Simulation summary

When the point defect As_N (next to 3 Ta and 2 Y) in YTa2N4 (Cmcm) (1 out of 24) is calculated with r²SCAN, the cell length a is 3.152 Å, the lattice constant b is 10.23 Å, the c lattice constant is 10.47 Å, the mean distance between the dopant and its 5 nearest neighbours is 2.514 Å and the change in cell volume per atom is 3.288 %.
We ran HSE06 on the point defect Ag_Zn^{0} (site 3 of 3) in Ca2AgZn4Ge3 (P-4m2) (30-atom supercell, referenced to the pure elements) (remark: doubtful: it includes the strain energy of another functional's geometry) and found that its formation energy is 0.4 eV.
When the point defect Al_In^{0} in Li2InAlSe4 (I-42m) (calculated in a cell of 40 atoms) is calculated with HSEsol, the calculated maximum gap around the Fermi energy is 2.488 eV and the calculated gap between the highest occupied and lowest unoccupied levels is 2.488 eV.
When the point defect Ni_Pd^{0} in SrPdNiSb2 (P4/nmm) (calculated in a cell of 30 atoms) is calculated with r²SCAN, the average outward displacement of the defect's nearest neighbors is -0.096 Å and the maximum displacement of a host atom from its unrelaxed position is 0.251 Å.
We ran SCAN+rVV10 on RuCd6 (Fm-3m) and found that its calculated band-gap energy is 0.0 eV.
We ran r²SCAN on the point defect Hf_Zr (14-fold site) in Zr5Si3 (Fmmm) (1 out of 20) and found that its DOS within ~0.4 eV of EF is 0.902 states/eV per atom.
We ran LDA on MnPd14Cu (P4/mmm) and found that its DOS within ~0.4 eV of EF is 1.434 states/eV per atom, its spin polarisation in the vicinity of the Fermi level is 7.32 % and its max. atomic spin moment ms is 3.769 Bohr magnetons.
When HfZr4Zn (P4/mmm) is calculated with MACE-MPA-0 (machine-learned potential) (remark: without LO-TO splitting), the top zone-centre optical mode is 155 cm-1.
When TlHgInCl6 (P312) is calculated with GW (G0W0@r2SCAN), the calculated maximum gap around the Fermi energy is 4.607 eV and the calculated gap between the highest occupied and lowest unoccupied levels is 4.607 eV.
We ran SevenNet-l3i5+D3(BJ) (machine-learned potential) on BeHg5Te6 (Cm) and found that its frequency of the lowest Γ-point optical mode (negative values denote imaginary frequencies) is 12.32 cm-1.
When the (0001) surface of Ca2Pd6Si (R-3m) (d_slab = 20.2 Å) is calculated with PBEsol, the DOS within ~0.2 eV of EF is 0.306 states/eV per atom.
When the (10-10) surface of Y3CuAl3Ge2 (P-62m) (d_slab = 18.1 Å) is calculated with HSE06, the vacuum work function is 3.0 eV.
When the point defect Cl_Te (site 4 of 4) in Pb7SSe2Te4 (P1) (1 out of 8) is calculated with HSE06 (remark: doubtful: it includes the strain energy of another functional's geometry), the substitution energy is -0.3 eV.
When the point defect Ti_Hf in Hf2CrB6 (P-31m) (1 out of 6) is calculated with HSE06, the substitution energy is -0.2 eV.
We ran r²SCAN on the point defect Sn_Zn^{0} in ZnGa2SnO6 (P-3m1) (calculated in a cell of 40 atoms) and found that its average outward displacement of the defect's nearest neighbors is -0.041 Å and its maximum displacement of a host atom from its unrelaxed position is 0.110 Å.
When the point defect Sn_In (site 1 of 3) in ordered In0.875Ga0.125P (Fmm2) (1 out of 14) is calculated with PBEsol, the calculated maximum gap around the Fermi energy is 0.480 eV and the calculated gap between the highest occupied and lowest unoccupied levels is 0.000 eV.